Calculated properties

orthorhombic zinc orthovanadate (Zn$_{3}$V$_{2}$O$_{8}$) [#64], +2.4% biaxial strain in the (100) plane, other dimensions held | SevenNet-0+D3(BJ) (machine-learned potential) | energy difference ΔE with respect to the unstrained lattice: 11.29 meV per atom | direction-averaged in-plane stress σ$_{ip}$ (positive for tension): 6.345 GPa
orthorhombic Nb$_{3}$W$_{2}$ [#69] | GGA-PBEsol | mean atomic volume: 17 Å³/atom
Ni2GeSi [Pmn21], -1% uniaxial strain along [100] | GGA-PBE | mean atomic volume: 13 Å³/atom
monoclinic Sb$_{4}$Se$_{3}$Te$_{3}$ [#6], -2% uniaxial strain along [100] | PBE+D3(BJ) (remark: doubtful: the gap is so narrow that the bands may be inverted) | CBM effective mass: 0.31 m0
LiAgTaNbO6 [C2] | optB88-vdW | m$_{h}$* (harmonic average over directions): 2.321 m0
orthorhombic Ag$_{2}$Pd [#71] | PET-OMAD-S (machine-learned potential) | mean atomic volume: 16 Å³/atom
trigonal AlGa$_{5}$N$_{6}$ [#157], +1% uniaxial strain along [11-20] | GFN1-xTB (tight binding) | energy difference ΔE with respect to the unstrained lattice: 0.587 meV per atom | uniaxial normal stress (compression negative): 1.467 GPa
tetragonal Y$_{2}$GeMoS$_{8}$ [#119], -1% biaxial strain in the (001) plane | PET-OMat-S (machine-learned potential) | energy difference ΔE with respect to the unstrained lattice: 1.261 meV per atom | direction-averaged in-plane stress σ$_{ip}$ (positive for tension): -0.826 GPa